{"compound": "ordered PbSe0.5Te0.5", "space_group": "C2/m", "method": "HSE06", "mean nearest-neighbour (NN) distance of tellurium for a coordination number of 6 [Å]": 3.227}